Computed values

| formula | space group | case | functional | long-time d-shell moment in the paramagnet (maximum over sites) [Bohr magnetons] | highest instantaneous on-site magnetic moment of the d electrons [Bohr magnetons] | QP mass enhancement |
|---|---|---|---|---|---|---|
| TiNi4Ag | F-43m | at a pressure of 10 GPa | PBEsol+DMFT | 0.091 | 1.631 | 1.508 |
| ScCoC2 | Amm2 | - | PBEsol+DMFT | 0.145 | 1.416 | 1.271 |